First-principles data

When Ru2Pd4NiPtGe4 in No. 121 is calculated with r2SCAN (remark: doubtful: the cell and its end members may not have kept one structure), the excess enthalpy over a mechanical mixture of P-4m2 RuPd2NiGe2 and P-4m2 RuPd2PtGe2 is 8.414 meV/atom.